Simulation summary

1. V2Mo2Al3 in R-3m: r2SCAN meta-GGA ρλ along the worst axis 22.4 ×10⁻¹⁶ Ω m²
2. Ca5In2Sb in I4/mcm: r2SCAN meta-GGA ρλ along the worst axis 45.1 ×10⁻¹⁶ Ω m², spin polarisation of the current -56 %
3. Zn2Rh5Ti in I4/mmm: r2SCAN meta-GGA ρλ along the worst axis 16.0 ×10⁻¹⁶ Ω m²
4. L10-ordered GaMn: r2SCAN meta-GGA ρλ along the worst axis 26.2 ×10⁻¹⁶ Ω m²
5. Pt3Mg2Ge in P63/mmc: r2SCAN meta-GGA ρλ along the worst axis 25.9 ×10⁻¹⁶ Ω m²
6. SnGa5La12 in Immm: r2SCAN meta-GGA ρλ along the worst axis 70.6 ×10⁻¹⁶ Ω m²
7. Ir3NiLa2Ge4 in P-4m2: r2SCAN meta-GGA ρλ along the worst axis 57.3 ×10⁻¹⁶ Ω m²
8. MgZr2In in I4/mmm: r2SCAN meta-GGA ρλ along the worst axis 27.5 ×10⁻¹⁶ Ω m²
9. Ir4Mg3Ge4 in Immm: r2SCAN meta-GGA ρλ along the worst axis 24.1 ×10⁻¹⁶ Ω m²
10. Ga12Rh6La in R-3m: r2SCAN meta-GGA ρλ along the worst axis 31.5 ×10⁻¹⁶ Ω m²
11. GaInMg2Sc2 in P-6m2: r2SCAN meta-GGA ρλ along the worst axis 18.7 ×10⁻¹⁶ Ω m², spin polarisation of the current -12 %
12. SnZrMg in P4/nmm: r2SCAN meta-GGA ρλ along the worst axis 31.2 ×10⁻¹⁶ Ω m²
13. Ag3TeS in P-1: r2SCAN meta-GGA ρλ along the worst axis 367 ×10⁻¹⁶ Ω m²
14. SnCuY in Pnma: r2SCAN meta-GGA ρλ along the worst axis 57.0 ×10⁻¹⁶ Ω m²
15. CeGeOSe2 in P21/m: r2SCAN meta-GGA ρλ along the worst axis 59.8 ×10⁻¹⁶ Ω m², spin polarisation of the current -40 %
16. Ir6MnTi5 in P2/m: r2SCAN meta-GGA ρλ along the worst axis 24.0 ×10⁻¹⁶ Ω m²